| compound | system | method | remark | result |
|---|---|---|---|---|
| isolated system of one neutral hafnium atom and one neutral mercury atom | lowest electronic state found, spin-unrestricted | scalar-relativistic MP2 | unlike r2SCAN's | net number of unpaired electrons at 1.8 Å 2; net number of unpaired electrons at 2 Å 2 |
| isolated system of one neutral lutetium atom and one neutral rhenium atom | lowest electronic state found, spin-unrestricted | scalar-relativistic r2SCAN | - | net number of unpaired electrons at 1.6 Å 0.00; net number of unpaired electrons at 1.8 Å 2; net number of unpaired electrons at 2.2 Å 4 |